* a-SiO$_2$ with a surface OH coverage of 4.1 per nm², acetone adsorbed, 1.45 nm² cell: optB88-vdW//r2SCAN+rVV10 (remark: not checked against measurements; one patch of a glass that a learned potential made; the slab has a lower form) molecular ΔE$_{ads}$ (negative for binding) -1.30 eV
* a-Si$_3$N$_4$ surface bearing 4.3 NH$_2$ groups and 4.3 NH groups per nm², methoxo(methyl)bis(methylcyclopentadienyl)hafnium adsorbed on a full inhibitor layer of acetylacetone (enol) (bound by Hacac + NH2* → C5H7O2* + NH3; 3.4 per nm²), less one molecule per cell,, 1.16 nm² cell: HSE06-D3(BJ)//r2SCAN+rVV10 (remark: not checked against measurements; one patch of a glass that a learned potential made; the slab has a lower form) molecular ΔE$_{ads}$ (negative for binding) -0.94 eV
* bare Ru(0001) slab, (2,4-dimethylpentadienyl)(ethylcyclopentadienyl)ruthenium adsorbed on a full inhibitor layer of aniline (bound by aniline → C6H6N* + ½ H2; 1.9 per nm²), less one molecule per cell,, 1.57 nm² cell: r2SCAN+rVV10 (remark: not checked against measurements) molecular ΔE$_{ads}$ (negative for binding) -1.43 eV
* bare W(110) slab, HfI4 adsorbed on a full inhibitor layer of trimethoxy(propyl)silane (bound by Si(nPr)(OMe)3 → SiC5H13O2* + CH2O* + ½ H2; 2.0 per nm²), less one molecule per cell,, 1.48 nm² cell: optB88-vdW//r2SCAN+rVV10 (remark: not checked against measurements; its electronic state is in doubt; the reference layer relaxed to a lower form) molecular ΔE$_{ads}$ (negative for binding) -3.97 eV
* clean (100) surface of TiN, bis(cyclopentadienyl)ruthenium adsorbed on a full inhibitor layer of acetic acid (bound by AcOH → C2H3O2* + ½ H2; 5.6 per nm²), less one molecule per cell,, 1.78 nm² cell: r2SCAN+rVV10 (remark: not checked against measurements) molecular ΔE$_{ads}$ (negative for binding) -1.12 eV
* amorphous Al2O3 with 7.2 OH per nm², MoO2Cl2 adsorbed on a full inhibitor layer of ethanethiol (bound by EtSH + OH* → C2H5S* + H2O; 4.5 per nm²), less one molecule per cell,, 1.11 nm² cell: optB88-vdW//r2SCAN+rVV10 (remark: not checked against measurements; one patch of a glass that a learned potential made; the slab has a lower form) molecular ΔE$_{ads}$ (negative for binding) -1.14 eV